With HSE06, we obtain for Sm substituting for La in LaSb5O12 in R-3m (1 in 4) a computed gap between the highest occupied and lowest unoccupied levels of 2.999 eV, a total magnetization of the cell of 5 μ_B and a maximum local spin moment of 4.988 μ_B.

With AM05, we obtain for a neutral Nb vacancy in Rb3NbSeTe3 in R3m (calculated in a cell of 32 atoms) a computed gap between the highest occupied and lowest unoccupied levels of 0.223 eV.

Calculations on a Si-on-O substitution (site 8 of 8) in triclinic bismuth tantalate (1 out of 16) with r²SCAN yield a computed gap between the highest occupied and lowest unoccupied levels of 1.128 eV.

Calculations on a P-on-O substitution (site 1 of 2) in La2PbTiO6 in R3 (1 out of 24) with HSE06 yield a computed gap between the highest occupied and lowest unoccupied levels of 1.509 eV, a total magnetization of the cell of 1 μ_B and a maximum local spin moment of 0.312 μ_B.

Calculations on an As-on-S substitution (site 1 of 2) in Ag2Ga2S3Te in C2 (1 out of 12) with HSE06 yield a computed gap between the highest occupied and lowest unoccupied levels of 0.000 eV and a maximum local spin moment of 0.272 μ_B.

Calculations on a Ge-on-As substitution in LiSeAsS in Cm (1 out of 8) with WC yield a computed gap between the highest occupied and lowest unoccupied levels of 0.000 eV.

With evGW0@r2SCAN, we obtain for a P-on-O substitution (site 1 of 3) in aluminum oxide in P21/c (4.17% P substitution) a computed gap between the highest occupied and lowest unoccupied levels of 2.153 eV.

Calculations on Ga4B2As3Sb3 in P3m1 with r²SCAN yield a computed gap between the highest occupied and lowest unoccupied levels of 0.000 eV.

Calculations on a neutral Fe-on-Sn antisite defect in TaMnFeSn in F-43m (calculated in a cell of 32 atoms) with r2SCAN+rVV10 (remark: doubtful: the moment doesn't fit the electron count, so bands are partly filled on this k-mesh) yield a computed gap between the highest occupied and lowest unoccupied levels of 0.000 eV.

Calculations on Hf2ZrSnSe8 in P2/m with HSE06+D3(BJ) yield a computed gap between the highest occupied and lowest unoccupied levels of 0.167 eV.

With rVV10, we obtain for an In-on-Ge substitution (next to 6 Se) in SnGeSSe3 in P3m1 (1 out of 6) (remark: doubtful: it relaxed to a cell whose proportions differ from the given one's by over 8%) a computed gap between the highest occupied and lowest unoccupied levels of 0.000 eV.

Calculations on C substituting for N (site 3 of 7) in ScGa3Al3N7 in Cm (1 in 21) with DD-r2SCANH yield a computed gap between the highest occupied and lowest unoccupied levels of 2.260 eV, a total magnetization of the cell of 1 μ_B and a maximum local spin moment of 0.482 μ_B.